Calculated properties

crystal	space group	theory	result
GdNO5H2	P21, monoclinic	DFT (PBEsol)	unit cell dimension b 3.699 Å; lattice constant c 7.675 Å
SrB4O7	Pmn21, orthorhombic	r2SCAN meta-GGA	E_coh 6.69 eV atom⁻¹